Simulation summary

Compound; Symmetry; Method; Result
Ba2CoInO5; P2_1, No. 4; r2SCAN+U; "average Bader volume of Ba 22.7 Å³; average Bader volume of Co 10.0 Å³; average Bader volume of In 12.4 Å³; average Bader volume of O 14.8 Å³"
CoPt; C2/m, No. 12; r²SCAN; "average Bader volume of Co 10.1 Å³; average Bader volume of Pt 16.4 Å³"
PdInSb; F-43m, No. 216; r²SCAN; "average Bader volume of Pd 20.5 Å³; average Bader volume of In 20.4 Å³; average Bader volume of Sb 26.9 Å³"
C4H2N5NaO; P2_1/c, No. 14; r2SCAN+rVV10; "average Bader volume of Na 8.7 Å³; average Bader volume of C 9.2 Å³; average Bader volume of O 20.4 Å³; average Bader volume of N 17.5 Å³; average Bader volume of H 2.0 Å³"
Y4InGaO; Cmcm; r²SCAN; "average Bader volume of Y 18.0 Å³; average Bader volume of In 44.3 Å³; average Bader volume of Ga 40.1 Å³; average Bader volume of O 13.3 Å³"
BaCu2BiSb; P4/nmm, No. 129; r2SCAN+rVV10; "average Bader volume of Ba 26.3 Å³; average Bader volume of Cu 17.0 Å³; average Bader volume of Bi 30.2 Å³; average Bader volume of Sb 30.4 Å³"
Ba2Mn2PO3F7; P2_1/c, No. 14; r2SCAN+U; "average Bader volume of Ba 24.2 Å³; average Bader volume of Mn 10.0 Å³; average Bader volume of P 2.8 Å³; average Bader volume of O 15.7 Å³; average Bader volume of F 15.0 Å³"
MnSnO4; I4_1md, No. 109; r2SCAN+U; "average Bader volume of Mn 6.9 Å³; average Bader volume of Sn 9.6 Å³; average Bader volume of O 11.9 Å³"
Sc3RuSi3; Pnma, No. 62; r²SCAN; "average Bader volume of Sc 11.3 Å³; average Bader volume of Ru 22.8 Å³; average Bader volume of Si 21.0 Å³"
BaGa3Cr9O19; P63mc; r2SCAN+U; "average Bader volume of Ba 21.1 Å³; average Bader volume of Ga 8.6 Å³; average Bader volume of Cr 7.6 Å³; average Bader volume of O 11.6 Å³"
BaLa2BeO5; P2_1/c, No. 14; r²SCAN; "average Bader volume of Ba 21.6 Å³; average Bader volume of La 17.6 Å³; average Bader volume of Be 1.4 Å³; average Bader volume of O 13.7 Å³"
BaAg2GeSe2S2; C2, No. 5; r2SCAN+rVV10; "average Bader volume of Ag 21.7 Å³; average Bader volume of Ba 26.6 Å³; average Bader volume of Ge 13.7 Å³; average Bader volume of Se 30.1 Å³; average Bader volume of S 27.5 Å³"
Li2Ba3Cd2As4; P-3m1; r2SCAN+rVV10; "average Bader volume of Li 4.1 Å³; average Bader volume of Ba 28.6 Å³; average Bader volume of Cd 22.8 Å³; average Bader volume of As 39.4 Å³"
VCo2Ni5; Fmm2, No. 42; r²SCAN; "average Bader volume of V 9.2 Å³; average Bader volume of Co 10.7 Å³; average Bader volume of Ni 11.2 Å³"
Na2Sn(CO3)(SO4); P2_1/m, No. 11; r²SCAN; "average Bader volume of Na 9.3 Å³; average Bader volume of Sn 22.1 Å³; average Bader volume of C 3.5 Å³; average Bader volume of S 3.5 Å³; average Bader volume of O 17.0 Å³"
K3Nd(C2O4)3·3H2O; P-1, No. 2; r2SCAN+rVV10; "average Bader volume of K 19.6 Å³; average Bader volume of Nd 15.5 Å³; average Bader volume of H 1.9 Å³; average Bader volume of C 5.0 Å³; average Bader volume of O 16.6 Å³"
SrLaPt2Zn2; P-3m1; r²SCAN; "average Bader volume of Sr 19.5 Å³; average Bader volume of La 21.1 Å³; average Bader volume of Pt 30.6 Å³; average Bader volume of Zn 18.2 Å³"
Li3Pd; Fm-3m, No. 225; r²SCAN; "average Bader volume of Li 3.7 Å³; average Bader volume of Pd 46.8 Å³"
AcRuAsH; P4/nmm; r²SCAN; "average Bader volume of Ac 24.5 Å³; average Bader volume of Ru 17.8 Å³; average Bader volume of As 21.7 Å³; average Bader volume of H 10.3 Å³"
La6Pt3Te; P2_1/m, No. 11; r²SCAN; "average Bader volume of La 27.2 Å³; average Bader volume of Pt 37.3 Å³; average Bader volume of Te 45.0 Å³"
NaPrO2; I4_1/amd, No. 141; r²SCAN; "average Bader volume of Na 9.0 Å³; average Bader volume of Pr 17.9 Å³; average Bader volume of O 18.4 Å³"
KCuAlF6; Pnma; r2SCAN+U; "average Bader volume of K 20.3 Å³; average Bader volume of Cu 8.7 Å³; average Bader volume of Al 3.0 Å³; average Bader volume of F 13.6 Å³"
Y3Zn2Al9; Immm, No. 71; r²SCAN; "average Bader volume of Y 16.6 Å³; average Bader volume of Zn 20.5 Å³; average Bader volume of Al 19.3 Å³"
SrLaIr; P2_1/m, No. 11; r²SCAN; "average Bader volume of Sr 25.8 Å³; average Bader volume of La 26.9 Å³; average Bader volume of Ir 43.7 Å³"
C17H18O5; C2, No. 5; r2SCAN+rVV10; "average Bader volume of C 8.9 Å³; average Bader volume of H 6.8 Å³; average Bader volume of O 14.7 Å³"
ScMnFe4; F-43m, No. 216; r²SCAN; "average Bader volume of Sc 10.6 Å³; average Bader volume of Mn 14.6 Å³; average Bader volume of Fe 14.7 Å³"
K2LiRhBr6; P-3m1, No. 164; r2SCAN+rVV10; "average Bader volume of K 23.5 Å³; average Bader volume of Li 3.6 Å³; average Bader volume of Rh 14.4 Å³; average Bader volume of Br 36.2 Å³"
LaBr2Cl; P2_1/m, No. 11; r2SCAN+rVV10; "average Bader volume of La 20.3 Å³; average Bader volume of Br 33.4 Å³; average Bader volume of Cl 26.6 Å³"
YMgCu; C2/m, No. 12; r²SCAN; "average Bader volume of Y 18.9 Å³; average Bader volume of Mg 13.2 Å³; average Bader volume of Cu 32.3 Å³"
Ca2NbN3; Cmc2_1, No. 36; r²SCAN; "average Bader volume of Ca 13.1 Å³; average Bader volume of Nb 12.1 Å³; average Bader volume of N 19.5 Å³"
AlMoO4; Cmmm, No. 65; r2SCAN+U; "average Bader volume of Al 3.3 Å³; average Bader volume of Mo 9.1 Å³; average Bader volume of O 11.9 Å³"
Ca3AlN3; P2_1/c, No. 14; r²SCAN; "average Bader volume of Ca 12.8 Å³; average Bader volume of Al 4.0 Å³; average Bader volume of N 19.8 Å³"